First-principles data

rev-vdW-DF2 gives Ir(CH2CCH2) adsorbed on Si-terminated IrSi(011) (axes b < a < c) precovered with 16.5 Si per nm² (surface cell area 1.57 nm²) (remark: the surface itself rearranges) a shortest bond from adsorbate Ir to surface Si of 2.32 Å, a shortest bond from adsorbate C to surface Si of 1.89 Å, a longest Ir-C bond length within the adsorbate of 2.37 Å, a C-H bond length within the adsorbate of 1.09 Å and a longest C-C bond length within the adsorbate of 1.44 Å.